We ran PET-MAD-S 1.6 (machine-learned potential) on In3TeSeS2 [P-1] (P-1-ordered, unlike-pair fraction 80%) and found that its volume is 25.3 Å³ per atom. We ran HSE06 on triclinic Cr$_3$Mo$_3$W$_6$C$_7$N$_5$ [P1] (+1% equibiaxial strain in (001)) and found that its volume is 9.7 Å³ per atom. When rhombohedral Ga$_7$NAs$_6$ [R3m] is calculated with PET-OMat-S (machine-learned potential), the volume is 22.1 Å³ per atom. When La3Rh4Ge4 [Immm] (+1.5% biaxial strain in the (001) plane) is calculated with PET-OMAD-S (machine-learned potential), the volume is 20.1 Å³ per atom.